At the r2SCAN level, the manganese nickel silicide MnNiSi (space group F-43m, #216) shows a ΔHf of -0.33 eV per atom. At the r2SCAN level, the thallium niobium oxide Tl3Nb4O12 (space group R-3m, #166) shows a ΔHf of -2.30 eV per atom.